Computed values

Within harmonic transition-state theory on optB88-vdW//rev-vdW-DF2, the reaction PtCl2(CO)2* → PtCl(CO)2* + Cl* on Si-terminated PtSi(011) (axes b < a < c) precovered with 17.7 Pt per nm² (1.58 nm² cell) (remark: the same calculation in rev-vdW-DF2 missed its lab check on clean surfaces' barriers; the surface itself rearranges; an adsorbed state may be short-lived; may be too fast, as any rise to the separated fragments isn't counted) is found to have a base-10 logarithm of the forward reaction rate constant in s⁻¹ at 200 °C of 10.0, a base-10 logarithm of the forward reaction rate constant in s⁻¹ at 300 °C of 10.4 and a base-10 logarithm of the forward reaction rate constant in s⁻¹ at 400 °C of 10.7.

the dissociation of adsorbed CHCHCHCHCHC into adsorbed CCHCHCHCHC and H on the Al/Ru-terminated RuAl(110) surface was studied in harmonic transition-state theory on optB88-vdW//rev-vdW-DF2 (remark: the same calculation in rev-vdW-DF2 missed its lab check on barriers), where its base-10 logarithm of the forward reaction rate constant in s⁻¹ at 200 °C equals 9.5, its base-10 logarithm of the forward reaction rate constant in s⁻¹ at 300 °C equals 10.3, its base-10 logarithm of the forward reaction rate constant in s⁻¹ at 400 °C equals 10.8 and its log10 of the reverse rate coefficient in s⁻¹ per surface site at 300 °C, for unit coverages of the reacting species equals 6.8.

Within harmonic transition-state theory on RPBE//rev-vdW-DF2, cleavage of hydrogen from surface-bound C2H5, with CH3CH and H both staying adsorbed, on NiAl(100) terminated by aluminum is found to have a base-10 logarithm of the forward reaction rate constant in s⁻¹ at 200 °C of -0.7, a base-10 logarithm of the forward reaction rate constant in s⁻¹ at 300 °C of 1.6, a base-10 logarithm of the forward reaction rate constant in s⁻¹ at 400 °C of 3.2 and a log10 of the reverse rate coefficient in s⁻¹ per surface site at 300 °C, for unit coverages of the reacting species of 0.8.

Within harmonic transition-state theory on RPBE//rev-vdW-DF2, MoOCl4* dissociation into MoCl4* and O* on Si-terminated Mo3Si(110) with 17.7 preadsorbed Mo atoms per nm² (1.35 nm² cell) (remark: an adsorbed state may be short-lived; it may split as it lands; the saddle has no imaginary mode on a rigid slab; may be too fast, as any rise to the separated fragments isn't counted; a reactant or product has no intact minimum) is found to have a base-10 logarithm of the forward reaction rate constant in s⁻¹ at 200 °C of 11.2, a base-10 logarithm of the forward reaction rate constant in s⁻¹ at 300 °C of 11.5 and a base-10 logarithm of the forward reaction rate constant in s⁻¹ at 400 °C of 11.6.

the reaction Hf(CH3)2Cp2* + H* → Hf(CH3)Cp2* + CH4* on Si-terminated HfSi(210) (axes b < c < a) was studied in harmonic transition-state theory on r2SCAN+rVV10//rev-vdW-DF2 (remark: the same calculation in rev-vdW-DF2 missed its lab check on barriers; the saddle is only one stage's, and another may be higher; DFT didn't follow the whole path), where its base-10 logarithm of the per-site forward rate constant in s⁻¹ at 200 °C and unit coverages equals -3.5, its base-10 logarithm of the per-site forward rate constant in s⁻¹ at 300 °C and unit coverages equals -0.5, its base-10 logarithm of the per-site forward rate constant in s⁻¹ at 400 °C and unit coverages equals 1.5 and its log10 of the reverse rate coefficient in s⁻¹ per surface site at 300 °C, for unit coverages of the reacting species equals -8.3.

Within harmonic transition-state theory on r2SCAN+rVV10//rev-vdW-DF2, decomposition of adsorbed COOH to adsorbed CO and adsorbed OH on the Rh(100) surface (remark: the same calculation in rev-vdW-DF2 missed its lab check on barriers; the saddle is mainly another motion than the bond's breaking) is found to have a base-10 logarithm of the forward reaction rate constant in s⁻¹ at 200 °C of 6.7, a base-10 logarithm of the forward reaction rate constant in s⁻¹ at 300 °C of 7.9, a base-10 logarithm of the forward reaction rate constant in s⁻¹ at 400 °C of 8.8 and a log10 of the reverse rate coefficient in s⁻¹ per surface site at 300 °C, for unit coverages of the reacting species of 0.9.

cleavage of hydrogen from surface-bound PH2, with PH and H both staying adsorbed, on Ni2Al3(10-11) terminated by aluminum was studied in harmonic transition-state theory on r2SCAN+rVV10//rev-vdW-DF2 (remark: the same calculation in rev-vdW-DF2 missed its lab check on barriers), where its base-10 logarithm of the forward reaction rate constant in s⁻¹ at 200 °C equals 3.9, its base-10 logarithm of the forward reaction rate constant in s⁻¹ at 300 °C equals 5.6, its base-10 logarithm of the forward reaction rate constant in s⁻¹ at 400 °C equals 6.7 and its log10 of the reverse rate coefficient in s⁻¹ per surface site at 300 °C, for unit coverages of the reacting species equals 0.6.

Within harmonic transition-state theory on rev-vdW-DF2, the reaction Ru(dmpd)2* → Ru(dmpd)* + dmpd* on Ru(0001) precovered with 3.8 NH per nm² (1.59 nm² cell, dmpd: 2,4-dimethylpentadienyl) (remark: this method missed its lab check on clean surfaces' barriers; the path may rise further; only an estimate, as no saddle converged; may be too fast, as any rise to the separated fragments isn't counted) is found to have a base-10 logarithm of the forward reaction rate constant in s⁻¹ at 200 °C of 8.5, a base-10 logarithm of the forward reaction rate constant in s⁻¹ at 300 °C of 9.1 and a base-10 logarithm of the forward reaction rate constant in s⁻¹ at 400 °C of 9.6.

the reaction Al(CH3)3* → Al(CH3)2* + CH3* on Al-terminated γ-TiAl(110) precovered with 6.6 I per nm² (1.37 nm² cell) was studied in harmonic transition-state theory on RPBE//rev-vdW-DF2 (remark: the surface itself rearranges; the saddle has no imaginary mode on a rigid slab; the layer rearranges into a higher form than its reference, and a lower one may exist; may include a further rebuilding of the surface; getting through the layer probably has a higher barrier; may be too fast, as any rise to the separated fragments isn't counted; the reactant is unbound in this method, so this means little), where its base-10 logarithm of the forward reaction rate constant in s⁻¹ at 200 °C equals -23.6, its base-10 logarithm of the forward reaction rate constant in s⁻¹ at 300 °C equals -17.9 and its base-10 logarithm of the forward reaction rate constant in s⁻¹ at 400 °C equals -13.9.

the reaction SiH4* → SiH3* + H* on Si-terminated IrSi(011) (axes b < a < c) precovered with 8.9 Cl per nm² (1.57 nm² cell) was studied in harmonic transition-state theory on rev-vdW-DF2 (remark: this method missed its lab check on clean surfaces' barriers), where its base-10 logarithm of the forward reaction rate constant in s⁻¹ at 200 °C equals 6.0, its base-10 logarithm of the forward reaction rate constant in s⁻¹ at 300 °C equals 6.7, its base-10 logarithm of the forward reaction rate constant in s⁻¹ at 400 °C equals 7.1 and its log10 of the reverse rate coefficient in s⁻¹ per surface site at 300 °C, for unit coverages of the reacting species equals -4.0.

Within harmonic transition-state theory on r2SCAN+rVV10//rev-vdW-DF2, the reaction Ta(CH3O)(NH2)* → Ta(CH3O)* + NH2* on N-terminated ε-TaN(10-11) (remark: the same calculation in rev-vdW-DF2 missed its lab check on barriers) is found to have a base-10 logarithm of the forward reaction rate constant in s⁻¹ at 200 °C of 5.8, a base-10 logarithm of the forward reaction rate constant in s⁻¹ at 300 °C of 7.1, a base-10 logarithm of the forward reaction rate constant in s⁻¹ at 400 °C of 8.0 and a log10 of the reverse rate coefficient in s⁻¹ per surface site at 300 °C, for unit coverages of the reacting species of 6.1.

Within harmonic transition-state theory on r2SCAN+rVV10//rev-vdW-DF2, ZrBr* dissociation into Zr* and Br* on the Si-terminated ZrSi2 (021) slab, axes labelled so that c < a < b (remark: the same calculation in rev-vdW-DF2 missed its lab check on barriers) is found to have a base-10 logarithm of the forward reaction rate constant in s⁻¹ at 200 °C of -1.1, a base-10 logarithm of the forward reaction rate constant in s⁻¹ at 300 °C of 1.2, a base-10 logarithm of the forward reaction rate constant in s⁻¹ at 400 °C of 2.9 and a log10 of the reverse rate coefficient in s⁻¹ per surface site at 300 °C, for unit coverages of the reacting species of 6.8.